Compound, Case, Functional, Remark, Result
"Si DB (Si_3 back-bonded) near SiO₂/Si₀.₇₅Ge₀.₂₅(001), with Si₀.₇₅Ge₀.₂₅ strained to Si", "0.8 Å into the Si0.75Ge0.25 from interface 2, total charge 0, reaction: Si-F + H2O → Si-OH + HF", RPBE, one path at one site in one model; may include a change elsewhere in the stack; not checked against measurements, energy of the initial state relative to the neutral passivated site alone and H2O in the gas 1.12 eV; energy of the transition state relative to the neutral passivated site alone and H2O in the gas 1.78 eV; energy of the final state relative to the neutral passivated site alone and H2O in the gas 1.46 eV
near-interface Si dangling bond with three O neighbours in SiO₂/Si(001) (model 2), "2.6 Å into the amorphous SiO2 from interface 1, total charge 0, reaction: Si-H + H2O → Si-OH + H2", r²SCAN, one path at one site in one model; not checked against measurements, energy of the initial state relative to the neutral passivated site alone and H2O in the gas -0.28 eV; energy of the transition state relative to the neutral passivated site alone and H2O in the gas 1.52 eV